Crystal  System  Method  Remark  Result
rock-salt MgO with 2 Li on Mg sites and 2 F on O sites in a 16-formula-unit supercell  lowest arrangement found, stress-free, space group Fmmm  r²SCAN+rVV10  not checked against measurements  effective coordination number of Li 5.3; maximum displacement of lithium atoms from their ideal sites 0.19 Å; maximum displacement of fluorine atoms from their ideal sites 0.08 Å; maximum displacement of oxygen atoms from their ideal sites 0.03 Å
perovskite SrZrO$_{3}$ with 1 Bi and 1 Li both substituting for Sr per 8 formula units  lowest arrangement found, stress-free, space group Pm  r²SCAN+rVV10  not checked against measurements; another form of the cell is lower in this method  effective coordination number of Li 3.8; maximum displacement of lithium atoms from their ideal sites 0.84 Å; mean bond distance around Bi 2.444 Å; shortest nearest-neighbour bond length at Bi sites 2.359 Å; effective coordination number of Bi 6.1; maximum displacement of bismuth atoms from their ideal sites 0.38 Å